According to r2SCAN+rVV10, NiCuIn4 in P4/mmm has a DOS near E_F (about ±0.2 eV) of 0.334 states/eV per atom.